At the DFT-LDA level, Br$_{3}$Cl$_{3}$Cs$_{2}$KMo in Fmm2 (remark: doubtful: it includes the strain energy of another functional's geometry) shows an alloy formation enthalpy from the Fm$\bar{3}$m parent compounds Cs$_{2}$KMoBr$_{6}$ and Cs$_{2}$KMoCl$_{6}$ of 2.800 meV atom⁻¹.
According to r2SCAN meta-GGA, Br$_{4}$Cl$_{2}$Cs$_{2}$KMo in I4/mmm (remark: doubtful: the cell and its end members may not have kept one structure) has an alloy formation enthalpy from the Fm$\bar{3}$m parent compounds Cs$_{2}$KMoBr$_{6}$ and Cs$_{2}$KMoCl$_{6}$ of 2.495 meV atom⁻¹.